fluorine interstitial defect in a-Ga-Zn-O, Ga/Zn = 5/1, charge -1, as a fluoride ion, with F bonded to Ga at 1.87 Å
functional: DFT (r2SCAN)
remark: a learned potential made the glass
highest harmonic vibrational frequency of the defect atoms (host fixed): 461 cm-1
Bader effective charge of that F: -0.81 e

Ge-substituted Pbca ZrO2 (antipolar orthorhombic), Ge/(all cations) = 12.5%, relaxed lattice parameters and positions (zero stress), one Zr28Ge4O64 SQS, no configurational averaging
functional: DFT-LDA
remark: not checked against measurements; the monoclinic phase is strongly distorted
energy above the monoclinic phase: 51.2 meV per formula unit

a 5-atom Pd cluster on bare α-Al2O3(0001), unreacted with the surface
functional: DFT (PBEsol)
remark: the same calculation in r2SCAN+rVV10 missed its lab check; the flat form isn't level
energy of the heaped or upright form less the flat-lying form: -0.10 eV

isolated neutral Ru–Lu atom pair, lowest electronic state found, relative to the separated-atom limit
functional: scalar-relativistic MP2
remark: not checked against measurements
pair potential V(r) at r = 2 Å: -4.653 eV